Computed values

According to r2SCAN, Cl_O in alpha-Al2O3 (net spin moment: 1 μB for charge 0, 0 μB for charge -1) (remark: one charge is never the lowest (negative U)) has a generalized coordinate change ΔQ, charge states 0/-1 of 1.79 amu^½ Å and a maximum ionic displacement between the 0 and -1 charge states of 0.18 Å. According to ωB97M-V//ωB97X-D3(BJ), the gas-phase dissociation Co(CO)(NO)(NMe3)⁺ → Co(NO)(NMe3)⁺ + CO (remark: not checked against measurements; spin-contaminated; a ground state's spin is unsure) has a dissociation energy at 0 K of 0.76 eV. At the r2SCAN level, vacancy-mediated migration of Cr in HfB2 [P6/mmm, No. 191] (substitutional on the Hf site, paired with a Hf vacancy, chemical potentials limited by the elemental phases or spontaneous vacancy formation, competing compounds neglected) (remark: this method missed its lab check; may not be converged with the cell's size; diffusion in real samples may be far faster) shows a Q with thermal equilibrium vacancies (Hf-rich limit) of 10.12 eV and a Q with thermal equilibrium vacancies (B-rich limit) of 6.91 eV. At the LAK on r2SCAN geometries level, an O atom (bonded to 4 Zn; 3.03 Å from the defect) at an O vacancy with one H 3.5 Å away (charge -1; as H on metal; the missing O was bonded to 1 In and 3 Zn; the metals nearest to the vacant site are In at 1.6 Å, Zn at 1.9 Å, Zn at 2.6 Å, Zn at 2.6 Å and Zn at 3.0 Å) in a-InZnO (In:Zn = 1:5) (remark: such values missed their lab check; a learned potential made the glass; metals trap two of the electrons, and in HSE06 such forms are almost never as stable as charge +1; includes a lasting rearrangement of the glass) shows a C_Q(¹⁷O) of -2.44 MHz. At the DD-PBE0 on HSE06 geometries level, the Si_Y–N_O center in bixbyite Y2O3 (charge -1, spin 1/2, on the Y site with 6 O at a mean 2.28 Å, about C1 symmetry, nucleus: O with 4 Y at 2.22 to 2.38 Å, 2.38 Å from the atom with the most spin) (remark: this charge is never the stable one) shows a ¹⁷O hyperfine coupling (A_xx + A_yy + A_zz)/3 of -17.9 MHz, a ¹⁷O dipolar hyperfine coupling T (A∥ = a_iso + 2T) of -3.20 MHz, a ¹⁷O nuclear quadrupole coupling e²Qq/h of -0.97 MHz and a Voronoi spin population of the atom of 0.062 electrons. According to HSE06, B on Ga's site next to Ga on As's site in zinc-blende GaAs [F-43m] (charge +1, spin 1/2, about Cs symmetry, nucleus: As with 1 B at 2.14 Å and 3 Ga at 2.47 to 2.49 Å, 3.47 Å from the atom with the most spin, mean of 2 alike) (remark: probably depends on the cell's size) has an arsenic-75 quadrupolar coupling constant C_Q of 21.0 MHz, an asymmetry parameter η of 0.13, a Voronoi spin population of the atom of 0.010 electrons, an atomic s spin population ρ_s (PAW sphere) of 0.001 electrons and a N_p↑ − N_p↓ in the atom's PAW sphere of 0.006 electrons. At the RPBE//rev-vdW-DF2 level, the reaction 28/5 CuAl(s) + [CuCl]4(g) → 16/15 Cu9Al4(s) + 4/3 AlCl3(s) (remark: this method missed its lab check, putting depositions too far uphill) shows a ΔE_el for the reaction of -4.22 eV, a Gibbs free energy of reaction at 200 °C and 1 bar partial pressure of each gas of -2.94 eV, a Gibbs free energy of reaction at 300 °C and 1 bar partial pressure of each gas of -2.69 eV and a Gibbs free energy of reaction at 400 °C and 1 bar partial pressure of each gas of -2.45 eV. According to r2SCAN on r2SCAN+rVV10 geometries, a surface Ge atom (bonded to 3 Ge, and to C of the adsorbate; 0.5 Å below the adsorbate-free surface's top heavy atom) beside the adsorbed product of the step MgCp2 → Mg(C5H5)* + C5H5* on bare (100)-oriented germanium surface with asymmetric dimers in a primitive (2×2) pattern (adsorbate coverage of 0.78 per nm²) (remark: the product may have lower forms) has a Bader charge on Ge in the ground state of 0.27 e and an atoms-in-molecules (AIM) charge on Ge with the core vacancy present and its charge counted of -0.01 e. According to r2SCAN with a full core hole, an O atom (neighbours Zn at 1.91 Å (which has 4 O), Zn at 1.95 Å (4 O), Zn at 1.99 Å (4 O), Zn at 2.05 Å (4 O)) in a-GaZnO (Ga:Zn = 1:5) (non-defective cell, melt-quench realization 7, spectrum broadened by 1 eV, photon energies calibrated using the experimental ZnO peak) (remark: not checked against measurements; a learned potential made the glass) has an O K-edge absorption intensity at the top of peak 1 of 3 (as a cross section) of 1.17 Mb, an oxygen K-edge photoabsorption cross section at peak 2 of 3 of 0.95 Mb and an O K-edge NEXAFS cross section at the 3rd of 3 maxima of 0.43 Mb. According to transition-state theory on rev-vdW-DF2//r2SCAN+rVV10, the etch step (*O)3Si(CH3) + HF(g) + H2O(g) → (*O)3SiF + CH4(g) + H2O(g) (HF replacing CH3, with H2O as the proton's relay) on α-cristobalite SiO2(101) with 4.9 Si-CH3 per nm² (1.63 nm² slab model) (remark: r2SCAN+rVV10 missed its lab check on barriers) has a common logarithm of the rate coefficient in s⁻¹ for crossing the barrier from the adsorbed state at 25 °C of -21.2, a common logarithm of the rate coefficient in s⁻¹ for crossing the barrier from the adsorbed state at 250 °C of -7.4 and a common logarithm of the rate coefficient in s⁻¹ for crossing the barrier from the adsorbed state at 600 °C of -0.1. According to HSE06//r2SCAN+rVV10, pristine m-WO3(001) after substitution of S for 3.7 O/nm² (A = 1.08 nm² per surface cell) has a vacuum-level shift ΔE_vac from the unmodified surface, with the slab-interior potential as reference of -0.88 eV. At the r2SCAN+rVV10 level, a polar Pca2_1 Hf0.5Zr0.5O2(001) slab between the (110) faces of two tungsten electrodes shorted together (8-cation-plane ordered-alloy film, bcc W electrodes strained to the film's in-plane lattice, abrupt monodomain model, P referenced to cubic fluorite, P pointing up (bottom to top), one O interstitial between cation planes 2 and 3 counted from the bottom, 1 per 79 Å², charge-neutral supercell, layers numbered from the interface P points away from) (remark: not checked against measurements; the added atom left the layer that it was put in) shows a Bader charge averaged over the cations in cation plane 7 of 2.67 e and a Bader charge averaged over the cations in cation plane 8 of 2.31 e. According to r2SCAN+rVV10, the band of the skeletal bend at Mo bonded to four N (mixed with the skeletal bend at N bonded to two C and Mo; 2 modes per cell) at the reacting site after the step N-H* + Mo(NtBu)2(NMe2)2 → N-Mo(NtBu)2(NMe2)* + HNMe2 on β-Si3N4(0001) covered with NH2 (6.0 nm⁻²) and NH (6.0 nm⁻²) (A_cell = 1.5 nm²) (remark: such values missed their lab check in r2SCAN+rVV10; the product may have lower forms; less sure, as it couples to atoms that were held) has a minimum harmonic wavenumber among the band's modes of 320 1/cm and a highest harmonic normal-mode frequency within the band of 341 1/cm. According to r2SCAN+rVV10//rev-vdW-DF2, the reaction Ru(Me-amd)2(CO)2* + O* → Ru(CH3NC(CH3)NCH2)(Me-amd)(CO)2* + OH* on Ru(0001) (Me-amd: N,N'-dimethylacetamidinate) (remark: this method puts whole depositions too far uphill) has a ΔE of reaction with adsorbates at infinite separation of 0.32 eV. According to transition-state theory with Eckart tunneling on PBE0-D3(BJ)//ωB97X-D3(BJ), the vapor-phase abstraction reaction of Al(C2H5)3 with hydrogen atoms producing Al(CH3CH)(C2H5)2 and H2 has a log10 k_HPL at 100 °C (k in cm³/molecule/s) of -10.9, a log10 k_HPL at 200 °C (k in cm³/molecule/s) of -10.7, a log10 k_HPL at 300 °C (k in cm³/molecule/s) of -10.6 and a log10 k_HPL at 400 °C (k in cm³/molecule/s) of -10.5. According to HSE06, Ta_i in rock salt PbSe (remark: a lower state may be missing; an unsure finite-size correction; this method missed its lab check on levels) has a FWHM at 300 K of the luminescence from hole capture by a centre of charge +4 of 0.19 eV.